DFT (r2SCAN) predicts that oxygen vacancy (V_O) close to the interface between amorphous SiO2 and amorphous InGaZnO4 (model 2) (1.8 Å into the amorphous SiO2 from interface 1, total charge 0, reaction: Si-Si + H2O → Si-OH + H-Si) (remark: one path at one site in one model; the bonds that change differ from those named; may include a change elsewhere in the stack; more than one step, with one saddle converged; only H's modes are counted, with one too many at the saddle; not checked against measurements) has a ZPE correction to the forward barrier (H) of -0.038 eV, a zero-point vibrational energy (ZPVE) correction to the forward barrier height, deuterium case of -0.027 eV, a zero-point contribution to the barrier of the back reaction with hydrogen of 0.027 eV, a zero-point vibrational energy correction to the reverse activation barrier, deuterium isotope of 0.019 eV, a ZPE correction to the reaction energy (H) of -0.065 eV and a ΔZPE of reaction for D of -0.046 eV.